First-principles data

Crystal, Symmetry, System, Theory, Remark, Result
wurtzite beryllium oxide, -, C incorporated on the O sublattice (C_O), HSE06, an unsure finite-size correction; the carriers may be the host's own; a charge may not be stable; the host's gap may be too narrow, transition level above valence band (+6/+4) 0.77 eV; transition level below conduction band (+6/+4) 8.79 eV
C (carbon), Fd-3m, Cl interstitial defect (Cl_i), HSE06, a lower state may be missing; the host's gap may be too narrow; this method missed its lab check, transition level above valence band (+1/0) 1.93 eV; transition level below conduction band (+1/0) 3.37 eV; transition level above valence band (0/-1) 3.03 eV; transition level below conduction band (0/-1) 2.27 eV
gas-phase dissociation SnMe3(Me-amd) → SnMe3 + Me-amd, -, "Me-amd: N,N'-dimethylacetamidinato", PBE0-D3(BJ)//ωB97X-D3(BJ), not checked against measurements, bond dissociation energy at 0 K 2.99 eV
a-SiO2 with an OH site density of 4.1 sites/nm², -, "reaction O-H* + Ru(EtCp)2 → O-Ru(EtCp)* + EtCpH (Ru(EtCp)2 = bis(ethylcyclopentadienyl)ruthenium) at a full inhibitor layer of 1,3-dimethylimidazol-2-ylidene (bound by IMe + H* → C5H9N2*; 0.7 per nm²), 10 Pa gas pressure, 1.45 nm² cell", transition-state theory on rev-vdW-DF2//r2SCAN+rVV10, "not checked against measurements; one patch of a glass that a learned potential made; the product can fall back, so it assumes a further step that takes 1 s; the slab has a lower form; with estimated vibrations", "log10 of the net rate per site in s⁻¹, ignoring competing reactions (150 °C) -18.8; log10 of the net rate per site in s⁻¹, ignoring competing reactions (250 °C) -16.5; log10 of the net rate per site in s⁻¹, ignoring competing reactions (350 °C) -13.6"
Al7GaN8, Cm, "Be incorporated on the Al sublattice (Be_Al), at the 4b lattice site of an ordered alloy, with 4 nitrogen neighbours averaging 1.89 Å from the site, grown to favour this defect most, with beryllium at a chemical potential of -1.33 eV and aluminum at -2.23 eV, taking the pure elements as zero", r2SCAN with HSE06 band edges + a polaron self-interaction correction, not checked against measurements, formation energy with Fermi level at valence band top (charge 0) 2.41 eV
"aqueous conversion of [Sb(HPO4)(OH)2(H2O)]⁻ (seesaw, singlet, ligand bound by 1 phosphoryl O, protonated at phosphoryl O) to [Sb(HPO4)(OH)2]⁻ (trigonal pyramidal, singlet, ligand bound by 1 phosphoryl O, protonated at phosphoryl O)", -, "balanced by liquid water; ligand, in any protonation state: phosphate", ωB97M-V/SMD//B3LYP-D4 with no outer waters, not checked against measurements, standard Gibbs energy change at 25 °C -6.1 kJ/mol
isolated neutral Cu–La atom pair, -, "lowest electronic state found, unrestricted calculation", scalar-relativistic MP2, unlike r2SCAN's, net number of unpaired spins (0.6 Å apart) 0.00; net number of unpaired spins (2.2 Å apart) 0.00
conversion of H2O + Si(OH)3(OBF(OH)) to BF(OH)2 + Si(OH)4 in water, -, "in pure water, 1 M undissociated molecules, continuum solvation only", PBE0-D3(BJ)/SMD//B3LYP-D4, checked against only a few measurements, Gibbs energy of reaction at 25 °C -11.1 kJ/mol